ordered Hf0.5Zr0.5Cu3 (Pmm2, #25) by optB88-vdW -> average DOS within approximately ±0.4 eV of the Fermi level 0.493 states/eV per atom